Computed values

Q: What does r2SCAN give for a boron-on-tin substitution (BSn) (site 2 of 3) in Sn$_{3}$Ge$_{4}$Si$_{3}$ in Imm2 (substitution level 1/9)?
A: The substitution energy is 0.71 eV.

Q: What does PET-MAD-S 1.6 (machine-learned potential) give for S substituting for Se (next to 1 Pb and 5 Sn) in PbSn3Se4 in Cmmm (1 in 16) (remark: doubtful: the cells may differ in a second way, such as a distortion that only some of them made, so their differences needn't come from the stated change)?
A: The substitution energy is -0.07 eV.

Q: What does PET-OMAD-S (machine-learned potential) give for Ga substituting for Cd in CdZn2S3 in Imm2 (1 in 5)?
A: The substitution energy is 0.53 eV.

Task: estimate the r2SCAN+rVV10 result for Ga substituting for Zr in ZrSiO4 in I41/amd (1 in 6) (remark: doubtful: it includes the strain energy of another functional's geometry).
Answer: substitution energy 9.50 eV

Q: What does PBEsol give for a hafnium-on-titanium substitution (HfTi) (next to 2 As, 3 Ga and 10 Ti) in Ti$_{10}$Ga$_{3}$As$_{3}$ in P-62m (substitution level 1/20)?
A: The substitution energy is -0.09 eV.

Task: estimate the HSE06 result for Sr substituting for La in La3CSb in Pm-3m (1 in 24).
Answer: substitution energy 0.53 eV

Q: What does r2SCAN give for Nb substituting for Ti (next to 2 Co, 4 Cu and 8 Ti) in Ti2CoCu in P4mm (1 in 16)?
A: The substitution energy is 0.19 eV.

Task: estimate the PBEsol result for an aluminum-on-germanium substitution (AlGe) in LaPtGeSi in P2$_{1}$/m (substitution level 1/8).
Answer: substitution energy 0.34 eV

Q: What does PBEsol give for a lanthanum-on-strontium substitution (LaSr) (site 1 of 2) in Sr$_{2}$CrN$_{3}$ in P-1 (substitution level 1/12)?
A: The substitution energy is -0.65 eV.

Q: What does LDA give for a lithium-on-gold substitution (LiAu) in Y$_{3}$Ru$_{2}$Au in P4/mmm (substitution level 1/4) (remark: doubtful: it includes the strain energy of another functional's geometry)?
A: The substitution energy is 1.47 eV.

Q: What does r2SCAN+D3(BJ)-ATM give for a tellurium-on-phosphorus substitution (TeP) (site 5 of 5) in In$_{5}$GaP$_{5}$As in Cm (substitution level 1/15) (remark: doubtful)?
A: The substitution energy is 0.77 eV.

Q: What does PBEsol give for a boron-on-oxygen substitution (BO) in La$_{2}$BiO$_{2}$ in I4/mmm (substitution level 1/10)?
A: The substitution energy is 8.16 eV.

Task: estimate the LDA result for Al substituting for Po in Cs2PoAt6 in Fm-3m (1 in 4).
Answer: substitution energy -0.91 eV

Task: estimate the r2SCAN result for an yttrium-on-hafnium substitution (YHf) in HfZrAsP in P-3m1 (substitution level 1/8).
Answer: substitution energy -0.50 eV

Task: estimate the r2SCAN result for a selenium-on-sulfur substitution (SeS) (4-fold site) in RuCo$_{8}$S$_{8}$ in I4/mmm (substitution level 1/16).
Answer: substitution energy 0.72 eV

Task: estimate the r2SCAN+SOC result for a gallium-on-silicon substitution (GaSi) in Ir$_{2}$Si in Pnma (substitution level 1/8) (remark: doubtful: it includes the strain energy of another functional's geometry).
Answer: substitution energy 0.76 eV

Task: estimate the r2SCAN+rVV10 result for a gallium-on-boron substitution (GaB) (next to 2 P and 2 Sb) in B$_{4}$P$_{2}$AsSb in Pmm2 (substitution level 1/16).
Answer: substitution energy 1.24 eV

Task: estimate the SevenNet-l3i5 (machine-learned potential) result for a nickel-on-copper substitution (NiCu) (site 2 of 4) in zeta-Cu$_{10}$Sn$_{3}$ in P6$_{3}$/m (substitution level 1/20).
Answer: substitution energy -0.14 eV

Task: estimate the PBEsol result for a copper-on-chromium substitution (CuCr) in Nb$_{6}$MoCr in I4/mmm (substitution level 1/4).
Answer: substitution energy 0.15 eV

Q: What does HSE06 give for an aluminum-on-indium substitution (AlIn) (site 1 of 2) in CsInBr$_{3}$ in R-3 (substitution level 1/6) (remark: doubtful: it includes the strain energy of another functional's geometry)?
A: The substitution energy is -0.88 eV.

Q: What does BEEF-vdW give for a nickel-on-palladium substitution (NiPd) in ZrPdIn$_{5}$ in P4/mmm (substitution level 1/4)?
A: The substitution energy is 0.70 eV.

Q: What does PET-OMat-S (machine-learned potential) give for Sn substituting for V in B2 VRu in Pm-3m (1 in 16)?
A: The substitution energy is 0.23 eV.

Q: What does MS1 give for a zirconium-on-niobium substitution (ZrNb) (4-fold site) in SrNb$_{5}$O$_{8}$ in P4/m (substitution level 1/10) (remark: doubtful: it includes the strain energy of another functional's geometry)?
A: The substitution energy is 0.11 eV.

Task: estimate the MACE-MPA-0 (machine-learned potential) result for a gold-on-boron substitution (AuB) in AgBC$_{4}$N$_{4}$ in P-43m (substitution level 1/4).
Answer: substitution energy 3.39 eV